Computed values

Formula  Space group  Case  Functional  Cell parameter a [angstrom]  c-axis lattice parameter [angstrom]  Volumetric mass density [g/cm³]  Mean nearest-neighbour (NN) spacing [angstrom]  Distance from palladium to the closest atom in its first coordination shell [angstrom]  Longest Pd bond length in the first coordination shell [angstrom]
PtPd<sub>4</sub>  R-3m  +2% strain applied along the [0001] axis  GGA-PBEsol  2.726  34.36  13.98  2.726  2.726  2.792